Simulation summary

r2SCAN+D3(BJ) gives NSSc2(11-20) (P6_3/mmc, no. 194) (5.0 Å slab) a γ_surf of 2.06 J m⁻².

OFR2 gives 1T-Te2Zr an electronic density of states near the Fermi level (within about 0.4 eV) of 0.282 states/eV per atom.

DFT (PBEsol) predicts that the point defect Mn_Ti in STi (P-6m2, no. 187) (1 in every 18 substituted) has an electronic density of states near the Fermi level (within about 0.4 eV) of 0.362 states/eV per atom, a spin polarization P close to the Fermi level of 13.62 %, a total magnetic moment per cell of 2.626 Bohr magnetons and a largest local spin magnetic moment μ_spin of 2.905 Bohr magnetons.

DFT (PBEsol) predicts that the (110) surface of Fe2NiGa (F-43m) (4.0 Å film) has a γ_surf of 2.15 J m⁻².